1. gaseous Al(NMe2)3: ωB97M-V//r2SCAN+rVV10 (remark: only r2SCAN+rVV10 has a lab check's verdict) ΔE for 2 monomers → dimer, per dimer -2.14 eV